According to PBEsol, cubic IrPt [Pm3̄m] has a formation energy from the elements of 0.42 eV/atom.

At the HSE06 level, cubic CoPt₃ [Pm3̄m] shows a computed Eg of 0.00 eV.

At the MS1 level, trigonal GaAl₅P₅N [P3m1] shows an electron band mass of 0.32 m_e.

According to PBEsol, ZnBe4S2Se3 [I-4m2] has a hole effective mass mh* harmonically averaged over directions of 0.398 m_e.